Cu<sub>2</sub>S<sub>2</sub>SnTe<sub>2</sub>Zn (Fmm2) by DFT-HSE06 => calculated electronic band gap 0.51 eV